a ferroelectric Pca2_1 Hf0.5Zr0.5O2(001) film sandwiched between Ti-terminated TiN(111) electrodes under short-circuit conditions (8 cation planes thick, ordered alloy, rock-salt TiN strained to fit the film, abrupt single-domain model, polarization counted from cubic fluorite, with 1 O removed for each outermost cation at its top interface, polarized toward the top interface) was studied in r2SCAN+rVV10 (remark: the same calculation in HSE06 missed its lab check; a band edge is near the Fermi level in r2SCAN+rVV10, so carriers may spill into the film; electrons in the film probably pin an interface's barrier), where its Φn (P pointing toward the interface) equals 0.12 eV.

Within RPBE on r2SCAN+rVV10 geometries, the short-circuited Mo(110)/Pca2_1-ZrO2(001)/Mo(110) heterostructure (8 cation planes thick, bcc Mo strained to fit the film, abrupt single-domain model, polarization counted from cubic fluorite, with 1 O added for each outermost cation at its top interface, polarized toward the top interface) (remark: the same calculation in HSE06 missed its lab check) is found to have an electron Schottky barrier height with polarization pointing away from the interface of 1.21 eV, a Φn (P pointing toward the interface) of 1.25 eV, a p-type SBH (polarization away from the interface) of 2.73 eV and a hole barrier Φh at the interface with positive bound polarization charge of 2.70 eV.

Within PBEsol with a finer k-mesh on r2SCAN+rVV10 geometries, a shorted capacitor of monoclinic (P21/c) Hf0.5Zr0.5O2 (001) between O-ended IrO2(100) electrodes (8 cation planes thick, ordered alloy, clamped to the polar phase's lattice, twofold axis a along the polar phase's long axis, rutile IrO2 strained to fit the film, abrupt single-domain model) (remark: the same calculation in HSE06 missed its lab check) is found to have a two-interface average electron barrier Φe of 2.03 eV and a two-interface average hole barrier Φh of 1.76 eV.

Within PBEsol on r2SCAN+rVV10 geometries, the short-circuited W(110)/Pca2_1-Hf0.5Zr0.5O2(001)/W(110) heterostructure (8 cation planes thick, ordered alloy, bcc W strained to fit the film, abrupt single-domain model, polarization counted from cubic fluorite, with Sc in place of all the outermost cations and 1/2 O removed for each outermost cation at its top interface, polarized away from the top interface) (remark: the same calculation in HSE06 missed its lab check) is found to have an electron Schottky barrier height with polarization pointing away from the interface of 2.11 eV, a Φn (P pointing toward the interface) of 1.75 eV, a p-type SBH (polarization away from the interface) of 1.94 eV and a hole barrier Φh at the interface with positive bound polarization charge of 2.30 eV.